Calculated properties

Formula & Space group & System & Theory & Hole conductivity effective mass (directional harmonic mean) [m₀] \\
\hline
rhombohedral Sn4KP3O12 & #161 & -2.4% biaxial strain in the (0001) plane & revTPSS & 2.177 \\